{"formula": "the aqueous oxidation of the Si-Si bond of Si(OH)F-Si on an edge of a ten-atom cage cut from silicon and capped with H, as on a (100) face (a cluster model of silicon) by ClO⁻", "case": "3 further explicit waters, etchant at 1 mol/L, multistep oxidation", "xc": "ωB97M-V/SMD//B3LYP-D4", "remark": "this method missed its lab check; no saddle was found, so a constrained structure stands in for it", "G(TS1) − G(separated reactants) for Si–O formation at 25 °C [kJ/mol]": 21.6}